Computed values

Within PBE0-D3(BJ)/SMD//B3LYP-D4, the breaking of the silicon–silicon bond in Si(SiH$_3$)$_2$F-SiH$_3$ (a molecular model of silicon) by the F⁻ anion with the NH$_4$⁺ cation in water (with 3 extra water molecules treated explicitly, 1 mol L⁻¹ preassembled etchant, via an associative pathway) (remark: this method missed its lab check; no saddle was found, so a constrained structure stands in for it) is found to have a ΔG(TS2, Si–Si cleavage) vs. separated reactants at 25 °C of 82.3 kJ/mol.

The etch step (*Si)(*SiH)Si(OH)2 + H2O(g) + NH3(g) → (*SiH)Si(OH)3 + *SiH + NH3(g) (H2O breaking the Si-Si back bond, with NH3 as the proton's relay; once the site has reacted with 1 H2O) on Si(110), with one H on each top Si atom (1.25 nm² cell) was studied in r²SCAN+rVV10, where its ZPVE correction to ΔE$_{coads}$ of the two molecules in the pre-reaction state equals 0.16 eV and its ΔE$_{ZPE}$ (separated reactants → separated products) equals -0.02 eV.

Within r2SCAN, the $\mathrm{La_{Zr}}$–$\mathrm{N_{O}}$ center in HfZrO$_4$ (Pc) (polar orthorhombic phase, alternating Hf/Zr (001) layers, charge state +2, O site coordinated by 2 Hf (2.04–2.13 Å) and 1 Zr (2.17 Å)) (remark: such values missed their lab check) is found to have an initial-state chemical shift of the oxygen 1s binding energy, referenced to the perfect lattice, for the atom with the higher value of 2 distinct kinds lying 3.8 Å from the centre of the defect of 0.55 eV, an O 1s XPS binding energy shift from the pristine host (initial-state approximation, one atom 4.1 Å away from the defect center) of 0.15 eV, an O 1s XPS binding energy shift from the pristine host (initial-state approximation, one atom 4.4 Å away from the defect center) of 0.52 eV and an O 1s XPS binding energy shift from the pristine host (initial-state approximation, one atom 4.6 Å away from the defect center) of 0.54 eV.

The reaction O-Zr(NMe2)3* + O3 → O-Zr(NMe2)2(NMeCH2-OOOH)* (oxidant's insertion; following O-H* + Zr(NMe2)4 → O-Zr(NMe2)3* + HNMe2; the grafted Zr is bonded to one O and one OH of the surface) on α-cristobalite SiO2(101) with 4.9 single silanols per nm² (1.63 nm² cell) was studied in r²SCAN+rVV10 (remark: not checked against measurements; a higher saddle may lie on the way; a lower path may exist; a spin crossing wasn't calculated; one determinant describes ozone poorly; other bonds change too; the starting surface has a lower form), where its E$_{TS}$ relative to separated reactants equals -0.84 eV and its ΔE‡_rev equals 1.78 eV.

the gas-phase silylation MoO2(acac)2 + SiHCl3 → MoO2(SiCl3)(acac) + Hacac (Hacac: acetylacetone (enol), acac: acetylacetonate) was studied in PW6B95-D3(BJ)//ωB97X-D3(BJ) (remark: not checked against measurements; a species has a lower, rearranged form), where its molar reaction enthalpy Δ$_r$H at T = 298 K equals 77.3 kJ/mol.

The point defect $\mathrm{Gd_{Zn}}$ in MgZnSe$_2$ (P$\bar{4}$m2) (ordered alloy) was studied in DD-RSH-CAM (remark: the carriers may be the host's own; this method missed its lab check; 4f levels left out), where its transition level (+/-) above E$_v$ equals 3.60 eV and its transition level (+/-) below E$_c$ equals 0.15 eV.

Within PBEsol, a-Mo$_{72}$Si$_{18}$O$_{10}$ (from a melt-quench simulation) (remark: a learned potential made the glass) is found to have a typical spacing between each oxygen atom and the closest other oxygen atom of 2.57 Å, a typical distance from O to its nearest Si neighbor of 3.18 Å, a typical distance from O to its nearest Mo neighbor of 2.03 Å, a typical spacing between each silicon atom and the closest other silicon atom of 3.10 Å, a typical distance from Si to its nearest Mo neighbor of 2.46 Å and a typical spacing between each molybdenum atom and the closest other molybdenum atom of 2.57 Å.

Within rev-vdW-DF2, the reaction Ru(Me-amd)2(CO)2* → Ru(Me-amd)2(CO)* + CO* on Ru(10-15) precovered with 11.8 H per nm² (1.69 nm² cell, Me-amd: N,N'-dimethylacetamidinate) (remark: this method missed its lab check on clean surfaces' barriers; any barrier to entering the layer is left out; DFT didn't follow the whole path) is found to have a transition-state energy referenced to the vapour-phase reactant of -3.81 eV.

Ni(tmeda)Cl2* + AlCl3* -> Ni(tmeda)Cl* + AlCl4* on the Al-terminated (10-11) surface of Ni2Al3 (tmeda: tetramethylethylenediamine) was studied in harmonic transition-state theory on r²SCAN+rVV10//rev-vdW-DF2 (remark: the same calculation in rev-vdW-DF2 missed its lab check on barriers; the path may rise further; a much lower path may exist; only an estimate, as no saddle converged), where its log10 of the forward rate constant in s⁻¹ at 200 °C, per site at unit coverages equals -5.1, its log10 of the forward rate constant in s⁻¹ at 300 °C, per site at unit coverages equals -2.2, its log10 of the forward rate constant in s⁻¹ at 400 °C, per site at unit coverages equals -0.1 and its log10 of the reverse reaction rate per site in s⁻¹ at unit coverages and 300 °C equals -0.9.

Mo on Al's site in wurtzite AlN (P63mc) (charge -1, spin 2, about C1 symmetry, nucleus: Al with 4 N at 1.82 to 1.91 Å, 3.21 Å from the atom with the most spin) was studied in PBEsol on HSE06 geometries, where its ²⁷Al C$_Q$ equals -4.72 MHz and its Voronoi spin population of the atom equals 0.040 electrons.

The point defect $\mathrm{Sb_{Ga}}$ in GaP (spin magnetic moments of 0 and 1 μB in charge states +2 and +1, respectively) was studied in HISS (remark: such values missed their lab check), where its luminescence band width at 0 K for capture of an electron by the defect with charge +2 equals 0.20 eV and its spectral width of the emission at T = 0 K (h⁺ capture, initial q = +1) equals 0.22 eV.

an O vacancy with added F near the interface of SiO$_2$ on Si$_{0.75}$Ge$_{0.25}$(001) strained to Si (at a depth of 5.6 Å in amorphous SiO$_2$ from interface 1) was studied in HISS (remark: one site in one model; the same calculation in HSE06 missed its lab check), where its thermodynamic charge transition level ε(+1/0) referenced to the Si$_{0.75}$Ge$_{0.25}$ valence band maximum equals 0.90 eV.

the gas-phase ion-pair formation e⁻ + InMe2Ph → InMe2⁺ + Ph⁻ + e⁻ was studied in CCSD(T)//ωB97X-D3(BJ) (remark: not checked against measurements), where its thermochemical threshold E$_{th}$(0 K) equals 8.00 eV.

A freestanding (0001) thin film (t = 1.3 nm) of TaN (P$\bar{6}$m2) (9-atomic-layer slab, Ta termination on both surfaces, ordered O overlayer adsorbed on the upper one at a coverage of 6.7 atoms/nm²) was studied in PBEsol on rescaled r²SCAN geometries (remark: this method missed its lab check on elements' work functions), where its electron work function W, mean of the top and bottom sides equals 5.23 eV.

Hf on Al's site next to Zr on Al's site in α-Al2O3 (R-3c) (charge -1, spin 1/2, about C1 symmetry, nucleus: O with 3 Al at 1.83 to 2.12 Å and 1 Hf at 2.12 Å, 3.29 Å from the atom with the most spin) was studied in HSE06, where its smallest-magnitude principal value of the ¹⁷O hyperfine tensor equals -1.00 MHz, its ¹⁷O principal hyperfine coupling constant (middle by magnitude) equals -1.48 MHz, its ¹⁷O A-tensor eigenvalue of largest magnitude equals -13.3 MHz and its core-polarisation term of the isotropic ¹⁷O HFCC equals 2.38 MHz.

An O atom (neighbours Ga at 1.86 Å (which has 4 O), Ga at 1.87 Å (4 O), Ga at 1.89 Å (5 O)) in a-GaZnO (Ga:Zn = 2:1) (pristine, quenched model 5, 1 eV broadening, energies calibrated against the measured ZnO peak) was studied in LAK with a full core hole on r²SCAN geometries (remark: not checked against measurements; a learned potential made the glass), where its O K-edge XANES peak height (absolute cross section, peak 1 of 2) equals 1.01 Mb and its O K-edge absorption cross section at the 2nd of 2 peaks equals 1.05 Mb.

The point defect $\mathrm{P_{i}}$ in cristobalite-like GeSe$_2$ (I$\bar{4}$2d) was studied in DD-RSH-CAM (remark: a lower state may be missing; the guest may have taken a host atom's site; this method missed its lab check), where its transition level (3+/+) above E$_v$ equals 0.34 eV, its transition level (3+/+) below E$_c$ equals 2.52 eV, its transition level (+/-) above E$_v$ equals 1.30 eV and its transition level (+/-) below E$_c$ equals 1.55 eV.

adsorbed Al(N(CH$_3$)$_2$)2[MeC(NMe)2] on the aluminum/ruthenium-terminated (110) surface of RuAl (Me-amd: N,N'-dimethylacetamidinate) was studied in optB88-vdW//rev-vdW-DF2 (remark: the same calculation in rev-vdW-DF2 missed its lab check), where its adsorbate binding energy (negative = attractive) equals -2.65 eV and its formation energy w.r.t. Al(s) + CH$_4$(g) + NH$_3$(g) + H$_2$(g) equals 3.66 eV.

The point defect $\mathrm{Ir_{Ga}}$ in GaAs (charge 0, spin 1, about Cs symmetry, nucleus: Ga with 4 As at 2.45 to 2.46 Å, 4.01 Å from the atom with the most spin, mean of 2 alike) was studied in HSE06 (remark: the ground state is unsure; the isotropic part lacks core polarization), where its smallest-magnitude principal value of the ⁶⁹Ga hyperfine tensor equals 45.4 MHz, its ⁶⁹Ga A-tensor eigenvalue of intermediate magnitude equals 46.1 MHz and its principal value of A(⁶⁹Ga) with the greatest magnitude equals 54.6 MHz.

Within r²SCAN with semicore states, an O atom (bonded to 3 In and 1 Ga at 1.98 to 2.32 Å) in a-InGaO (In:Ga = 3:1) (quenched, defect-free, sample ID 6) (remark: such values missed their lab check; a learned potential made the glass) is found to have a ¹⁷O QCC (C_Q) of 3.05 MHz.

Within r2SCAN, a Zn atom (bonded to 4 O; 2.40 Å from the defect) at interstitial H (charge +1; as a hydroxyl; nearest metals Zn at 2.4 Å, In at 2.6 Å, In at 2.7 Å, In at 2.8 Å and In at 3.4 Å) in amorphous In-Ga-Zn oxide (In:Ga:Zn = 3:1:1) (remark: not checked against measurements; a learned potential made the glass; without the cell's charged background, about 0.2 eV higher per unit of positive charge; with the core hole its sign may differ) is found to have a Zn 1s XPS binding energy shift (initial-state approximation) referenced to the mean of all Zn sites in the defect-free film of -0.09 eV and an initial-state Zn 1s core-level shift (CLS) from the same atom's binding energy in the pristine structure of 0.39 eV.

the hydrolysis of the Ge-Ge bond in Ge(GeH$_3$)(OH)$_2$-GeH$_3$ (a cluster model of germanium) in aqueous solution (6 additional explicit water molecules, pure water, direct pathway without an adduct) was studied in ωB97M-V/SMD//B3LYP-D4 (remark: this method missed its lab check; in ωB97M-V/SMD it lies below a neighboring minimum, so is no barrier from that side), where its ΔG(separated reactants → TS2) at 25 °C (H transfer) equals 116.2 kJ/mol.

Within PBEsol on HSE06 geometries, the point defect $\mathrm{Ir_{Hf}}$ in monoclinic HfO$_2$ (charge 0, spin 1/2, about C1 symmetry, nucleus: Ir with 6 O at 1.94 to 2.13 Å, part of the defect and with the most spin) is found to have a Voronoi spin population of the atom of 0.657 electrons.

Within ωB97M-V/SMD//B3LYP-D4 with no outer waters, aqueous [Ag(C2H2N3)2]⁻ (linear, singlet, ligand bound by 2 ring N; ligand, in any protonation state: 1,2,4-triazole) is found to have a partial charge on Ag from IAO population analysis of 0.62 e and a mean intrinsic atomic orbital charge per 1,2,4-triazole ligand of -0.81 e.